When monoclinic C6H6ClN3 (P21/c) is calculated with r²SCAN+rVV10, the average Bader charge of C is 0.46 e, the average Bader charge of H is 0.33 e, the average Bader charge of N is -1.33 e and the average Bader charge of Cl is -0.77 e.

When tetragonal CaIr4B4 (P42/n) is calculated with r²SCAN, the free-carrier plasma energy without interband screening is 3.06 eV, the lowest principal unscreened plasma frequency is 1.73 eV, the ħω of the lowest plasmon is 21.57 eV, the opaque-surface solar absorptance α_sol is 52 %, the VLT (10 nm film) is 25 % and the hyperbolic spectral bandwidth Δ(ħω) is 0.10 eV.

When hexagonal SrNiCuSi (P63mc) is calculated with r²SCAN, the shear modulus G is 38.1 GPa, the modulus of elasticity in tension is 98.5 GPa, the transverse contraction ratio is 0.29, the mass per unit volume is 5.23 g/cm³, the hydrostatic bulk modulus is 75.9 GPa and the AU is 2.5.

We ran r²SCAN on monoclinic CmB3O6 (C2/c) and found that its m*_DOS (electrons) is 43 mₑ, its effective conduction band density of states (300 K) is 7.1e+21 cm⁻³, its E(next same-spin CB) − E(lowest CB) is 0.00 eV, its effective mass (holes) is 2.9 mₑ, its hole DOS mass mdh is 2.7 mₑ and its effective density of states for holes at T = 300 K is 1.1e+20 cm⁻³.

When orthorhombic Sc2Ag2Ga3 (Cmcm) is calculated with r²SCAN, the formation energy is -0.39 eV per atom.

When tetragonal CaPd8 (I4/mmm) is calculated with r²SCAN, the nearest-neighbour spacing d(Pd–Pd) is 2.74 Å and the nearest-neighbour bond length d(Ca–Pd) is 2.85 Å.

We ran r²SCAN+rVV10 on FrYTe2 (R-3m) and found that its elastic stiffness C11 is 53.5 GPa, its elastic stiffness C12 is 15.1 GPa, its elastic stiffness C13 is 20.5 GPa, its elastic stiffness C33 is 61.3 GPa, its elastic stiffness C44 is 21.3 GPa and its elastic stiffness C14 is 9.3 GPa.

We ran r²SCAN on hexagonal Y6RuGa2 (P-62m) and found that its real relative permittivity (n² − k²) at 633 nm is 0.46 and its imaginary part of the relative permittivity at 633 nm is 13.

We ran r²SCAN+rVV10 on trigonal LaCuI (P-3m1) and found that its absorptive part of the interband relative permittivity at 0.5 eV is 12, its absorptive part of the interband relative permittivity at 0.75 eV is 17, its absorptive part of the interband relative permittivity at 1 eV is 18, its absorptive part of the interband relative permittivity at 1.25 eV is 11, its absorptive part of the interband relative permittivity at 1.5 eV is 10 and its absorptive part of the interband relative permittivity at 2 eV is 3.2.

When Y7Ru2Te2 (Imm2) is calculated with r²SCAN, the site-projected magnetic moment of Ru is 0.04 μ_B.

When hexagonal FrYPo2 (P63/mmc) is calculated with HSE06, the calculated minimum direct energy gap is 1.88 eV, the calculated Eg^SOC is 0.86 eV and the calculated min. direct gap (incl. SOC) is 1.02 eV.

We ran r²SCAN on Ba4PbTi3O12 (Im-3m) and found that its m*_DOS (electrons) is 0.39 mₑ, its effective conduction band density of states (300 K) is 6.1e+18 cm⁻³, its splitting between the lowest and second-lowest conduction bands is 0.77 eV, its effective mass (holes) is 2.3 mₑ, its hole DOS mass mdh is 6.1 mₑ and its effective density of states for holes at T = 300 K is 3.8e+20 cm⁻³.

When orthorhombic LaCoAl4 (Cmcm) is calculated with r²SCAN, the ωp is 4.01 eV, the rms band velocity at the Fermi level is 5.52 ×10⁵ m/s, the figure of merit ρ0λ is 18.0 ×10⁻¹⁶ Ω m², the lowest free-carrier plasma energy is 2.37 eV, the maximum plasma frequency is 4.99 eV and the ρ × λ (best axis) is 11.4 ×10⁻¹⁶ Ω m².

When orthorhombic BaCaMgP2 (Cmc21) is calculated with r²SCAN+rVV10, the Vzz at the Ba nucleus is -7.11 ×10²¹ V/m², the EFG asymmetry parameter η at the Ba site is 0.99, the modulus of the barium nuclear quadrupole coupling e²Qq/h is 40.5 MHz, the highest nuclear quadrupole resonance frequency of barium is 23.4 MHz, the Vzz at the Ca nucleus is 1.92 ×10²¹ V/m² and the EFG asymmetry parameter η at the Ca site is 0.28.

We ran r²SCAN on rhombohedral Rh2AuIn4 (R-3m) and found that its absorptive part of the interband relative permittivity at 0.5 eV is 97, its absorptive part of the interband relative permittivity at 0.75 eV is 59, its absorptive part of the interband relative permittivity at 1 eV is 35, its absorptive part of the interband relative permittivity at 1.25 eV is 20, its absorptive part of the interband relative permittivity at 1.5 eV is 19 and its absorptive part of the interband relative permittivity at 2 eV is 16.

We ran r²SCAN on MoPt14Cu (P4/mmm) and found that its real relative permittivity (n² − k²) at 633 nm is -25 and its imaginary part of the relative permittivity at 633 nm is 27.

When tetragonal Sc2Ir3PtSi4 (P-4m2) is calculated with r²SCAN, the absorptive part of the interband relative permittivity at 0.5 eV is 41, the absorptive part of the interband relative permittivity at 0.75 eV is 47, the absorptive part of the interband relative permittivity at 1 eV is 44, the absorptive part of the interband relative permittivity at 1.25 eV is 33, the absorptive part of the interband relative permittivity at 1.5 eV is 22 and the absorptive part of the interband relative permittivity at 2 eV is 13.

When orthorhombic TaRuRhPd (Pmmm) is calculated with r²SCAN, the elastic stiffness C44 is 176 GPa, the elastic stiffness C55 is 188 GPa and the elastic stiffness C66 is 199 GPa.

When WCoRu2 (P4/mmm) is calculated with r²SCAN, the magnitude of the Co spin magnetic moment with spin-orbit coupling is 1.02 μ_B.

We ran r²SCAN on rhombohedral Ni3Se2 (R32) and found that its absorptive part of the interband relative permittivity at 3 eV is 6.3 and its absorptive part of the interband relative permittivity at 5 eV is 6.4.

We ran HSE06 on monoclinic C14H15NO3 (P21) and found that its calculated minimum direct energy gap is 5.07 eV and its calculated Eg^SOC is 5.03 eV.

We ran r²SCAN+rVV10 on triclinic C13H10O5 (P-1) and found that its nearest-neighbour bond length d(H–O) is 0.98 Å, its nearest-neighbour bond length d(C–H) is 1.08 Å, its nearest-neighbour bond length d(C–O) is 1.21 Å and its nearest-neighbour spacing d(C–C) is 1.33 Å.

When Zr2VAlN (P4/mmm) is calculated with r²SCAN, the atomic volume is 15.8 Å³/atom.

We ran r²SCAN+U+rVV10 on monoclinic NiPuBr6 (C2/m) and found that its net magnetization is 0.00 μB per atom.